MgHgS₂ (100) [Pna2₁], 7.1 Å slab | TASK | E_vac − E_CBM 3.38 eV
BaAlGeF [P4/nmm], (101) surface, 3.9 Å film | DFT-PBEsol | E_vac − E_CBM 2.71 eV
BaSn₂Te₃ (010) [P1̄], 7.0 Å slab | SG4 | E_vac − E_CBM 4.44 eV
beta-RbCrCl3 [C2/m], (100) surface, 12.0 Å film | DFT-r2SCAN (remark: not the ground state) | E_vac − E_CBM 2.84 eV
BeCdSSe (112̄0) [P3m1], 5.7 Å slab | DFT-HSE06 | E_vac − E_CBM 3.29 eV
GaAl₃P₃As (112̄0) [P3m1], 7.8 Å slab | DFT (LDA) | E_vac − E_CBM 3.97 eV
YFeF₆, Co substitutional on Fe in a sheet, 16.7% Co doping | DFT-PBEsol | E_vac − E_CBM 7.46 eV
AuGaS2 [R-3m], (11-20) surface, 7.2 Å film | optPBE-vdW | E_vac − E_CBM 4.30 eV
MgCd₄O₅ (110) [I4/mmm], 9.3 Å slab | DFT-HSE06 | E_vac − E_CBM 3.97 eV
astatine [Cmce], atomically thin sheet, 3-layer | rVV10 | E_vac − E_CBM 5.20 eV
BeHg₃S₄ (100) [I4̄2m], 8.4 Å slab | N12 | E_vac − E_CBM 5.04 eV
ZrNbNO₃ (100) [P2₁], 14.9 Å slab | DFT-r2SCAN | E_vac − E_CBM 4.25 eV
RbLi2F3 [I4/mmm], (100) surface, 7.7 Å film | DFT-PBEsol | E_vac − E_CBM 0.96 eV
barium divanadate (110) [C2/m], 6.2 Å slab | vdW-DF3-opt2 | E_vac − E_CBM 2.32 eV
Cd₃Zn₂S₅ (100) [C2], 8.9 Å slab | r2SCAN+D4 | E_vac − E_CBM 4.57 eV
RbMgAgTe2, (100) film, about 9 Å thick, with Se for the outermost Te | N12-SX | E_vac − E_CBM 2.23 eV
Cd₂ZnSe₃ (010) [Imm2], 12.6 Å slab | DFT (LDA) | E_vac − E_CBM 4.59 eV
Al₅P₂AsSb₂ (100) [Imm2], 8.2 Å slab | DFT-r2SCAN | E_vac − E_CBM 4.10 eV
Na₂ZrSe₃ (010) [C2/m], 17.9 Å slab | vdW-DF-cx | E_vac − E_CBM 4.46 eV
Sb2SeTe2, neutral Te-on-Se antisite in a sheet, 20-atom cell | DFT-r2SCAN (remark: doubtful) | E_vac − E_CBM 4.46 eV
MgCuInTe₃ (010) [Cm], 8.9 Å slab | DFT-PBEsol | E_vac − E_CBM 3.82 eV
PbS [P63/mmc], (11-20) surface, 4.1 Å film | HSEsol | E_vac − E_CBM 3.24 eV [experiment: PbS (Fm-3m): electron affinity 4.6 eV (300 K)]
Rb2AuCl [R-3m], (10-10) surface, 5.4 Å film | optB88-vdW | E_vac − E_CBM 2.15 eV
KCaSbI₆ (112̄0) [P312], 15.7 Å slab | DFT-HSE06 | E_vac − E_CBM 3.78 eV
InGa₂B₂Sb₅ (112̄0) [R3m], 8.2 Å slab | DFT-r2SCAN | E_vac − E_CBM 4.29 eV
BiF₂Cl, (001)-oriented film, thickness ≈ 14 Å, indices referred to the ordered cell, H substituted for the outermost F | DFT-r2SCAN | E_vac − E_CBM 3.70 eV
CoPSe [Pca21], (010) surface, 11.1 Å film | r2SCAN+rVV10 | E_vac − E_CBM 4.69 eV
yttrium monoaluminate (110) [Pmc2₁], 11.8 Å slab | vdW-DF | E_vac − E_CBM 2.25 eV
Ca₂MgSe₃ (100) [Immm], 6.1 Å slab | PBEsol+D3(BJ) | E_vac − E_CBM 3.72 eV
Pb₃S₂Se (010) [P2₁/m], 9.0 Å slab | DFT-HSE06 (remark: doubtful: the cells may differ in a second way, such as a distortion that only some of them made, so their differences needn't come from the stated change) | E_vac − E_CBM 3.33 eV
Cs₂TiBr₅I (100) [I4mm], 7.7 Å slab | DFT-HSE06 | E_vac − E_CBM 4.20 eV
HfTeHI [R3m], atomically thin sheet, 2-layer | SCAN (remark: doubtful) | E_vac − E_CBM 2.44 eV